DFT results

Formula; Space group; Method; Volume [Å³/atom]
ZnAgSmP2; P3m1, #156; HSE06; 20.0